Calculated properties

Sc₂OI₃ [C2/m] by r2SCAN+rVV10 -> elastic shear modulus 12 GPa, Young modulus 31 GPa
MnRhAl₂ [P4/mmm] by r²SCAN -> elastic shear modulus 95 GPa, Young modulus 229 GPa
HgSn₃SbAs [P2₁/m] by r2SCAN+rVV10 -> elastic shear modulus 21 GPa, Young modulus 55 GPa
USi3 [Pm-3m] by r²SCAN -> elastic shear modulus 97 GPa, Young modulus 230 GPa